Simulation summary

[rev-vdW-DF2] substitutional Te on the Mo site in freestanding 2H-MoTe₂ monolayer: most stable charge with Fermi level in mid gap = 0.00 e
[HSE06] substitutional I on the S site in freestanding 2H-WS₂ monolayer (remark: a further charge may be stable): most stable charge with Fermi level in mid gap = 1 e, highest stable charge = 1 e, lowest stable charge = 0.00 e